Computed values

Formula & Symmetry & Case & Functional & Magnetic moment [μB/atom] \\
\hline
MoN2F4 & P-1, #2 & -0.8% [100] uniaxial strain & HISS & 0.3 \\